crystal; space group; method; resistivity due to phonon scattering at room temperature, calculated with spin-orbit interaction [micro-ohm cm]; electron mean free path λ at room temperature (with SOC) [nm]
ThTe (thorium telluride); Pm3̄m, No. 221; phonons alone in PBEsol, at 300 K, with spin-orbit coupling; 8.41; 27.6
ThBeGe (thorium beryllium germanide); P6₃/mmc, No. 194; phonons alone in PBEsol, at 300 K, with spin-orbit coupling; 12.73; 27.0
intermetallic Li₂IrPd; P6̄m2, No. 187; phonons alone in PBEsol, at 300 K, with spin-orbit coupling; 8.09; 17.8